Simulation summary

[rev-vdW-DF2] the reaction MoO2F* → MoO2* + F* on Mo(110) (remark: this method puts whole depositions too far uphill): energy of reaction with all species adsorbed separately = 0.08 eV
[DFT-PBEsol] H/Si(100)-(2×1) at 1 ML coverage (one H on each dimerized Si), band of the wag of CH2 bonded to C and Si (mixed with the rock of CH3 bonded to C; one mode per cell) at the reacting site after the step Si-H* + Si(nPr)(OMe)3 → Si-Si(nPr)(OMe)2* + MeOH, 1.2 nm² cell (remark: the product may have lower forms): vibrational frequency in the harmonic approximation = 1158 cm-1